We ran r2SCAN on a Zn atom (bonded to 4 O; 2.98 Å from the defect) at an O vacancy holding two H (charge +2; as one H on metal and a hydroxyl; the missing O was bonded to 1 In, 1 Ga and 1 Zn; nearest metals In at 2.0 Å, Ga at 2.0 Å, Zn at 2.5 Å, Zn at 2.9 Å and Ga at 2.9 Å) in amorphous InGaZnO4 (cooled at 3 K/ps) (remark: such values missed their lab check; a learned potential made the glass) and found that its ⁶⁷Zn quadrupole coupling C_Q (eQV_zz/h) is 29.9 MHz and its EFG asymmetry parameter η is 0.46. We ran HSE06 on r2SCAN geometries on a Zn atom (bonded to 4 O; 2.18 Å from the defect) at an O vacancy (charge +2; the missing O was bonded to 3 In and 2 Zn; nearest metals Zn at 2.2 Å, In at 2.4 Å, In at 2.4 Å, Zn at 2.4 Å and In at 2.6 Å) in amorphous In-Zn oxide (In:Zn = 1:2) (remark: such values missed their lab check; a learned potential made the glass) and found that its ⁶⁷Zn quadrupole coupling C_Q (eQV_zz/h) is -12.8 MHz. When a Zn atom (bonded to 4 O; 2.91 Å from the defect) at interstitial H (charge -1; as a hydroxyl; nearest metals Zn at 2.3 Å, Zn at 2.5 Å, Zn at 2.6 Å, In at 2.9 Å and Zn at 2.9 Å) in amorphous indium gallium zinc oxide with an atomic ratio of In:Ga:Zn = 1:1:2 is calculated with HSE06 on r2SCAN geometries (remark: such values missed their lab check; a learned potential made the glass; it may ionize in a larger cell; metals trap two of the electrons, and in HSE06 such forms are almost never as stable as charge +1; includes a lasting rearrangement of the glass), the ⁶⁷Zn quadrupole coupling C_Q (eQV_zz/h) is 19.3 MHz. We ran LAK on r2SCAN geometries on a Zn atom (bonded to 4 O; 3.34 Å from the defect) at interstitial H (charge -1; as H on metal; nearest metals Zn at 1.7 Å, In at 1.8 Å, Zn at 2.5 Å, In at 2.8 Å and Zn at 3.3 Å) in amorphous In-Zn oxide (In:Zn = 1:1) (remark: such values missed their lab check; a learned potential made the glass; usually not the lowest form at this charge) and found that its ⁶⁷Zn quadrupole coupling C_Q (eQV_zz/h) is -18.0 MHz. When a Zn atom (bonded to 4 O; 3.82 Å from the defect) at interstitial H (charge +1; as a hydroxyl; nearest metals Zn at 2.3 Å, Zn at 2.4 Å, Zn at 2.4 Å, Zn at 2.6 Å and Zn at 2.6 Å) in a-InZnO (In:Zn = 1:3) is calculated with r2SCAN (remark: such values missed their lab check; a learned potential made the glass; the sign means little, as η is near 1), the ⁶⁷Zn quadrupole coupling C_Q (eQV_zz/h) is 17.7 MHz and the EFG asymmetry parameter η is 0.90. When a Zn atom (bonded to 4 O; 2.53 Å from the defect) at an O vacancy holding two H (charge +2; as one H on metal and a hydroxyl; the missing O was bonded to 1 In and 3 Zn; nearest metals Zn at 1.9 Å, Zn at 2.0 Å, Zn at 2.4 Å, In at 2.6 Å and Ga at 3.1 Å) in amorphous indium gallium zinc oxide with an atomic ratio of In:Ga:Zn = 1:1:4 is calculated with r2SCAN (remark: such values missed their lab check; a learned potential made the glass), the ⁶⁷Zn quadrupole coupling C_Q (eQV_zz/h) is -30.9 MHz and the EFG asymmetry parameter η is 0.39.